Computed values

Q: What does DFT-r2SCAN give for the lithium lead niobium oxide Li5PbNb2O8 [P2] (close dopant pair) (remark: doubtful: a label or description may not fit the structure that was computed)?
A: The minimum distance between the two lead atoms is 3.036 angstrom.